DFT results

VAg$_5$S$_4$Br$_2$ (space group Amm2) / r2SCAN shifted to the HSE06 gap / refractive index at long wavelengths: 2.91 / electronic permittivity: 8.44 / refractive index at 589 nm: 3.42 / birefringence at long wavelengths: 0.249 / birefringence at 589 nm: 0.819 / onset of direct absorption at 1 per μm: 1.19 eV
Ag3V4S8 (space group Cm) / r2SCAN shifted to the HSE06 gap / refractive index at long wavelengths: 3.31 / electronic permittivity: 10.9 / refractive index at 589 nm: 3.14 / birefringence at long wavelengths: 0.379 / birefringence at 589 nm: 1.505 / onset of direct absorption at 1 per μm: 1.39 eV
NiScF5 (space group C2/c) / r2SCAN+U shifted to the HSE06 gap / refractive index at long wavelengths: 1.53 / electronic permittivity: 2.33 / refractive index at 589 nm: 1.54 / birefringence at long wavelengths: 0.053 / birefringence at 589 nm: 0.056 / Abbe number: 63
Ti$_2$CsCl$_7$ (space group P2$_1$/m) / r2SCAN+U+rVV10 shifted to the HSE06 gap / refractive index at long wavelengths: 1.85 / electronic permittivity: 3.43 / refractive index at 589 nm: 1.91 / birefringence at long wavelengths: 0.101 / birefringence at 589 nm: 0.133 / Abbe number: 18
C$_{11}$H$_9$N$_5$O$_6$ (space group P$\bar{1}$) / r2SCAN+rVV10 shifted to the HSE06 gap / refractive index at long wavelengths: 1.86 / electronic permittivity: 3.46 / refractive index at 589 nm: 1.95 / birefringence at long wavelengths: 0.566 / birefringence at 589 nm: 0.675 / onset of direct absorption at 1 per μm: 2.73 eV
Ni$_4$SrP$_6$ (space group C2/c) / r2SCAN shifted to the HSE06 gap / refractive index at long wavelengths: 4.84 / electronic permittivity: 23.4 / refractive index at 589 nm: 5.03 / birefringence at long wavelengths: 0.168 / birefringence at 589 nm: 0.862 / onset of direct absorption at 1 per μm: 0.70 eV
KSrFeF6 (space group P312) / r2SCAN+U shifted to the HSE06 gap / refractive index at long wavelengths: 1.45 / electronic permittivity: 2.09 / refractive index at 589 nm: 1.46 / birefringence at long wavelengths: 0.011 / birefringence at 589 nm: 0.011 / Abbe number: 57
MgMnVP$_2$O$_8$F$_2$ (space group P1) / r2SCAN+U shifted to the HSE06 gap / refractive index at long wavelengths: 1.82 / electronic permittivity: 3.31 / refractive index at 589 nm: 2.47 / birefringence at long wavelengths: 0.426 / birefringence at 589 nm: 1.850 / onset of direct absorption at 1 per μm: 2.18 eV
C4H11N9O8 (space group P-1) / r2SCAN+rVV10 shifted to the HSE06 gap / refractive index at long wavelengths: 1.74 / electronic permittivity: 3.03 / refractive index at 589 nm: 1.80 / birefringence at long wavelengths: 0.508 / birefringence at 589 nm: 0.598 / Abbe number: 15
TiBaGeO$_5$ (space group C2/c) / r2SCAN shifted to the HSE06 gap / refractive index at long wavelengths: 2.02 / electronic permittivity: 4.07 / refractive index at 589 nm: 2.08 / birefringence at long wavelengths: 0.176 / birefringence at 589 nm: 0.207 / Abbe number: 23
Cd$_2$CuCs$_3$F$_9$ (space group C2/m) / r2SCAN shifted to the HSE06 gap / refractive index at long wavelengths: 1.55 / electronic permittivity: 2.40 / refractive index at 589 nm: 1.56 / birefringence at long wavelengths: 0.011 / birefringence at 589 nm: 0.012 / Abbe number: 78
FeK$_2$CsH$_6$ (space group I4/mmm) / r2SCAN shifted to the HSE06 gap / refractive index at long wavelengths: 1.77 / electronic permittivity: 3.14 / refractive index at 589 nm: 1.81 / birefringence at long wavelengths: 0.002 / birefringence at 589 nm: 0.004 / Abbe number: 27
V2IBr5 (space group P1) / r2SCAN+U+rVV10 shifted to the HSE06 gap / refractive index at long wavelengths: 2.16 / electronic permittivity: 4.66 / refractive index at 589 nm: 2.39 / birefringence at long wavelengths: 0.210 / birefringence at 589 nm: 0.379 / onset of direct absorption at 1 per μm: 2.28 eV
MgPb$_2$TeO$_6$ (space group R$\bar{3}$) / r2SCAN shifted to the HSE06 gap + SOC / refractive index at long wavelengths: 2.26 / electronic permittivity: 5.10 / refractive index at 589 nm: 2.34 / birefringence at long wavelengths: 0.000 / birefringence at 589 nm: 0.001 / Abbe number: 21
PuScS$_3$ (space group Pnma) / r2SCAN shifted to the HSE06 gap / refractive index at long wavelengths: 2.60 / electronic permittivity: 6.74 / refractive index at 589 nm: 2.86 / birefringence at long wavelengths: 0.038 / birefringence at 589 nm: 0.012 / onset of direct absorption at 1 per μm: 2.38 eV
GaMnSe$_3$ (space group C2/m) / r2SCAN+rVV10 shifted to the HSE06 gap / refractive index at long wavelengths: 3.63 / electronic permittivity: 13.2 / refractive index at 589 nm: 2.84 / birefringence at long wavelengths: 0.888 / birefringence at 589 nm: 0.437 / onset of direct absorption at 1 per μm: 0.66 eV
C$_{12}$H$_8$Br$_2$N$_2$O$_2$Ru (space group Pc) / r2SCAN+rVV10 shifted to the HSE06 gap / refractive index at long wavelengths: 1.91 / electronic permittivity: 3.65 / refractive index at 589 nm: 1.99 / birefringence at long wavelengths: 0.141 / birefringence at 589 nm: 0.162 / Abbe number: 14
ordered ReSe0.5S1.5 (space group P-1) / r2SCAN+rVV10 shifted to the HSE06 gap / refractive index at long wavelengths: 3.41 / electronic permittivity: 11.6 / refractive index at 589 nm: 4.08 / birefringence at long wavelengths: 0.849 / birefringence at 589 nm: 1.596 / onset of direct absorption at 1 per μm: 1.69 eV
Ba3NiGe2O8 (space group P-3m1) / r2SCAN+U shifted to the HSE06 gap / refractive index at long wavelengths: 1.86 / electronic permittivity: 3.46 / refractive index at 589 nm: 1.89 / birefringence at long wavelengths: 0.049 / birefringence at 589 nm: 0.052 / Abbe number: 45
NbKCsSeS$_2$ (space group P$\bar{1}$) / r2SCAN+rVV10 shifted to the HSE06 gap / refractive index at long wavelengths: 2.13 / electronic permittivity: 4.56 / refractive index at 589 nm: 2.32 / birefringence at long wavelengths: 0.243 / birefringence at 589 nm: 0.304 / onset of direct absorption at 1 per μm: 2.06 eV
K4NdDy3Te8 (space group R-3m) / r2SCAN+rVV10 shifted to the HSE06 gap / refractive index at long wavelengths: 2.51 / electronic permittivity: 6.30 / refractive index at 589 nm: 2.83 / birefringence at long wavelengths: 0.181 / birefringence at 589 nm: 0.337 / onset of direct absorption at 1 per μm: 2.75 eV
VO$_2$F (space group P1) / r2SCAN shifted to the HSE06 gap / refractive index at long wavelengths: 2.22 / electronic permittivity: 4.94 / refractive index at 589 nm: 2.35 / birefringence at long wavelengths: 0.309 / birefringence at 589 nm: 0.362 / Abbe number: 13
CrCoLi$_2$O$_4$ (space group P2/m) / r2SCAN+U shifted to the HSE06 gap / refractive index at long wavelengths: 2.12 / electronic permittivity: 4.49 / refractive index at 589 nm: 2.19 / birefringence at long wavelengths: 0.181 / birefringence at 589 nm: 0.209 / Abbe number: 22
BiAg$_3$Se$_3$ (space group R$\bar{3}$) / r2SCAN shifted to the HSE06 gap + SOC / refractive index at long wavelengths: 4.01 / electronic permittivity: 16.1 / refractive index at 589 nm: 3.59 / birefringence at long wavelengths: 0.170 / birefringence at 589 nm: 0.716 / onset of direct absorption at 1 per μm: 1.22 eV
C$_{20}$H$_{12}$N$_2$O$_2$ (space group P$\bar{1}$) / r2SCAN+rVV10 shifted to the HSE06 gap / refractive index at long wavelengths: 2.08 / electronic permittivity: 4.33 / refractive index at 589 nm: 2.62 / birefringence at long wavelengths: 0.839 / birefringence at 589 nm: 1.699 / onset of direct absorption at 1 per μm: 2.02 eV
Ti$_2$O$_3$ (space group Cc) / r2SCAN+U shifted to the HSE06 gap / refractive index at long wavelengths: 2.35 / electronic permittivity: 5.51 / refractive index at 589 nm: 2.90 / birefringence at long wavelengths: 0.076 / birefringence at 589 nm: 0.324 / onset of direct absorption at 1 per μm: 2.04 eV [experimental value: Ti2O3 (R-3c): electronic permittivity 31.2 (in the basal plane, IR reflectance oscillator fit)]
Be$_3$ZnRbF$_9$ (space group P$\bar{6}$c2) / r2SCAN shifted to the HSE06 gap / refractive index at long wavelengths: 1.36 / electronic permittivity: 1.84 / refractive index at 589 nm: 1.36 / birefringence at long wavelengths: 0.003 / birefringence at 589 nm: 0.004 / Abbe number: 130
IrLa$_2$Rb$_2$O$_7$ (space group R$\bar{3}$c) / r2SCAN shifted to the HSE06 gap / refractive index at long wavelengths: 2.20 / electronic permittivity: 4.86 / refractive index at 589 nm: 2.46 / birefringence at long wavelengths: 0.099 / birefringence at 589 nm: 0.238 / onset of direct absorption at 1 per μm: 2.30 eV
Al$_2$MgSe$_4$ (space group R$\bar{3}$m) / r2SCAN+rVV10 shifted to the HSE06 gap / refractive index at long wavelengths: 2.35 / electronic permittivity: 5.51 / refractive index at 589 nm: 2.48 / birefringence at long wavelengths: 0.081 / birefringence at 589 nm: 0.079 / onset of direct absorption at 1 per μm: 3.17 eV
RhKF$_6$ (space group R$\bar{3}$m) / r2SCAN shifted to the HSE06 gap / refractive index at long wavelengths: 1.78 / electronic permittivity: 3.18 / refractive index at 589 nm: 2.66 / birefringence at long wavelengths: 0.096 / birefringence at 589 nm: 2.022 / onset of direct absorption at 1 per μm: 2.09 eV
CuBi$_2$AgSe$_4$ (space group Pmn2$_1$) / r2SCAN shifted to the HSE06 gap + SOC / refractive index at long wavelengths: 3.60 / electronic permittivity: 13.0 / refractive index at 589 nm: 3.38 / birefringence at long wavelengths: 0.431 / birefringence at 589 nm: 0.524 / onset of direct absorption at 1 per μm: 0.97 eV
NbUKO$_6$ (space group Pnma) / r2SCAN shifted to the HSE06 gap / refractive index at long wavelengths: 2.03 / electronic permittivity: 4.13 / refractive index at 589 nm: 2.09 / birefringence at long wavelengths: 0.058 / birefringence at 589 nm: 0.057 / Abbe number: 24